| formula | symmetry | case | functional | remark | EX (lowest bright state) [eV] |
|---|---|---|---|---|---|
| CaClI | C2/m | +1.5% uniaxial strain along [001] | G0W0+BSE | doubtful: the step to a band edge, which was taken from another method's bands, may not hold here | 5.670 |